{"compound": "ordered Cs2Hf0.5Zr0.5I0.5Br5.5", "space_group": "Cm", "method": "DFT-PBE", "hole effective mass m_h* harmonically averaged over directions [mₑ]": 1.208}
{"compound": "VSSe", "space_group": "P6_3mc", "system": "two-dimensional structure, 4 layers", "method": "DFT (LDA)", "theoretical energy gap [eV]": 0.0}
{"compound": "Ge2Si", "space_group": "P3m1", "system": "Ga-on-Si substitution (GaSi) (site 3 of 4), 8.33% Ga", "method": "DFT-r2SCAN", "theoretical largest energy gap near the Fermi level [eV]": 0.386, "theoretical electronic gap between occupied and empty levels [eV]": 0.000}
{"compound": "germanium disulfide", "space_group": "P3_221", "system": "(10-10)-oriented surface, 11.5 Å film", "method": "DFT (LDA)", "specific surface energy [J/m²]": 0.1}
{"compound": "Bi3SbTe6", "space_group": "Pm", "system": "two-dimensional structure, 2 layers", "method": "DFT-HSE06", "theoretical minimum direct band gap [eV]": 0.833}
{"compound": "1T-HfS2", "space_group": "P-3m1", "system": "sheet, 1 layer", "method": "PET-OMat-S+D3(BJ) (machine-learned potential)", "cleavage energy [J/m²]": 0.4}
{"compound": "zinc metagermanate", "space_group": "C2/m", "method": "DFT-PBEsol", "enthalpy of formation [eV per atom]": -1.6}
{"compound": "3R-molybdenum diselenide", "space_group": "R3m", "system": "two-dimensional structure, 4 layers", "method": "PBE+D2", "remark": "doubtful", "ionization potential (IP) [eV]": 4.9}